Simulation summary

1. antiparallel bilayer of H-WTe2 on SnS2 in AbC BaB stacking, site order bottom to top, uppercase = anion, coherently strained layers: LDA (remark: not checked against measurements; rough, as the gap is nearly or fully closed) energy relative to AbC AcA stacking 46.44 meV per unit cell, interlayer distance between facing atomic planes 3.166 Å, electrostatic potential offset between vacuum plateaus (top minus bottom) 312.3 mV, rigid-layer shear mode frequency 12.9 1/cm, wavenumber of the rigid-layer breathing mode 25.8 1/cm
2. monoclinic hafnium(IV) oxide (space group No. 14), W<sub>Hf</sub>-Va<sub>Hf</sub>, total magnetic moment 1 μB for q = -1 and 0 μB for q = -2: DD-r2SCAN (remark: one charge is never the lowest (negative U); such values missed their lab check) E<sub>em</sub>^vert (e⁻ capture, initial q = -1) 2.92 eV, vertical photoionisation energy for electron release from charge state -2 6.09 eV
3. BP (F-43m) with Si on 3.12% of the B sites (1.3×10²¹ cm⁻³), periodic array of neutral dopants, at the undoped r2SCAN lattice, no spin-orbit coupling: r²SCAN (remark: the same calculation in HSE06 missed its lab check) calculated Δ(E<sub>C</sub> − E<sub>V</sub>) on doping for the host-like band edges -0.071 eV
4. diamond (carbon), Be<sub>C</sub>-Va<sub>C</sub>, charge -3, spin 1/2, about Cs symmetry, nucleus: C with 3 C at 1.49 to 1.52 Å, 2.68 Å from the atom with the most spin: PBEsol on HSE06 geometries (remark: not a gapped ground state in this method) ¹³C isotropic hyperfine parameter a<sub>iso</sub> 25.3 MHz, dipolar part of the ¹³C hyperfine interaction, (A∥ − A<sub>iso</sub>)/2 -3.08 MHz, site spin magnetisation (Voronoi-cell integration) 0.057 electrons